Simulation summary

Crystal, Symmetry, System, Method, Remark, Result, experiment
rock-salt SSc, Fm-3m, spin-orbit: if heavy, anisotropic Eliashberg theory in r2SCAN, -, "anisotropic Migdal–Eliashberg critical temperature T_c (r²SCAN, SOC-corrected where applicable) 8.8 K", -
CsGaSb3As, Pnma, "temperature: 600, bands: hse06, carriers: electrons, doping: 19", "AMSET without the carriers' screening of phonons (r2SCAN's bands fitted to HSE06's, with spin-orbit coupling)", -, electron POP scattering rate at 600 K (undoped crystal) 60.8 per ps; thermoelectric power from AMSET for 10¹⁹ electrons/cm³ at 600 K -425 μV/K, -
In4Sb3 (indium antimonide), R-3m, -, r2SCAN, -, "current spin polarization P (majority minus minority) 0.00 %; minimum plasma energy ħω_p over all directions 5.47 eV; free-carrier plasma frequency along the direction where it is highest 5.57 eV; resistivity–mean free path product 14.6 10⁻¹⁶ Ω m²; best-axis resistivity scaling figure of merit ρ_0 × λ 14.4 10⁻¹⁶ Ω m²; resistivity × electron MFP, worst axis 14.7 10⁻¹⁶ Ω m²", -
V2WO8 (vanadium tungsten oxide), Cmm2, -, DD-r2SCANH with spin-orbit coupling, -, energy by which the lowest direct gap exceeds the band gap with the DD-r2SCANH functional 0.58 eV, -
AgBS2, Ima2, -, HSE06, -, computed minimum direct band gap 2.08 eV; computed energy gap including spin-orbit interaction 2.04 eV, -
Be3Ge (beryllium germanide), P-3, NM calculation, r2SCAN, -, formation energy from the elements 0.13 eV per atom, -
Mo2C (molybdenum carbide), Pn-3m, -, r2SCAN, -, "current spin polarization P (majority minus minority) 0.00 %; minimum plasma energy ħω_p over all directions 5.02 eV; free-carrier plasma frequency along the direction where it is highest 5.02 eV; resistivity–mean free path product 10.1 10⁻¹⁶ Ω m²; best-axis resistivity scaling figure of merit ρ_0 × λ 10.1 10⁻¹⁶ Ω m²; resistivity × electron MFP, worst axis 10.1 10⁻¹⁶ Ω m²", -
CGeMoZr, P-6m2, -, PBEsol, -, mass density 7.84 g/cm3; energy relative to the most stable decomposition products 22 meV atom⁻¹; DOS at the Fermi level 0.34 per eV per atom, -
LiBiTe2 (lithium bismuth telluride), Fd-3m, -, HSE06, -, computed bandgap 1.77 eV, -
BC2Pr2, C2/m, (110) surface plane, r2SCAN, -, workfunction 2.49 eV, -
GeAs2Te2Se2, R-3m, -, r2SCAN+D4, -, computed bandgap 0.58 eV, -
Ga-I, -, -, r2SCAN, -, mass density 6.03 g/cm3; energy relative to the most stable decomposition products 0 meV atom⁻¹; atomisation energy per atom 2.84 eV per atom; DOS at the Fermi level 0.16 per eV per atom, "density = 5.91 g/cm³ (alpha (A11)), cohesive energy = 2.87 eV per atom (heat of atomization)"
NaVN2 (sodium vanadium nitride), I-42d, -, HSEsol, -, computed bandgap 2.47 eV, -
Sn11As4 (tin arsenide), F-43m, temperature: 300, Boltzmann equation in r2SCAN+rVV10, -, "r2SCAN BTE mode-averaged phonon linewidth normalized by frequency at 300 K 0.76 %; Wigner coherence term as a fraction of the total lattice thermal conductivity at 300 K (r2SCAN, Boltzmann transport) 1.51 %", -
LaZnSi, P-6m2, -, r2SCAN, -, formation energy from the elements -0.72 eV per atom, -
B4C2MoNb2Ti, R3m, -, PBEsol, -, mass density 6.95 g/cm3; energy relative to the most stable decomposition products 119 meV atom⁻¹; DOS at the Fermi level 0.51 per eV per atom, -
Ir4ZnGa2Ge3 (iridium zinc gallium germanide), P21212, -, r2SCAN, -, V/N 15.4 A^3/atom, -
InSe3Si, P-31m, "wavelength: 470, thickness: 400, diameter: 20, bias: 0.8, gap: HSE06, bands: semilocal, shift: -0.28", "a photodiode's simulation (drift-diffusion from r2SCAN+rVV10 and HSE06, with an input set by hand)", with an input set by hand, PD bandwidth 22.64 GHz; quantum efficiency under 470 nm illumination 99 %; η × f_3dB 22.41 GHz; saturation photocurrent per unit area 4671.8 A/cm², -
HfTa3Nb4 intermetallic, Im-3m, -, isotropic Eliashberg theory in r2SCAN, -, superconducting T_c within the isotropic approximation to Eliashberg theory 15.3 K, -
MgS4Sb2, R-3m, -, r2SCAN+rVV10, -, net magnetic moment μ 0.00 μ_B/atom, -
Ge4WO11, P-1, (100) surface, r2SCAN, -, surface energy γ 0.57 J m-2, -
In2Se3 (indium selenide), Cc, -, r2SCAN+rVV10, -, shear modulus 16 GPa; modulus of elasticity 41 GPa, -
Na3SnBi2 intermetallic, Imma, -, r2SCAN+rVV10, -, formation energy from the elements -0.34 eV per atom, -
NbO8Se2Y, Cmce, -, r2SCAN, -, optical permittivity ε_opt 4.12; lowest optical phonon frequency at Γ -125 cm-1; highest optical phonon frequency for q → 0 including the nonanalytic term 951 cm-1, -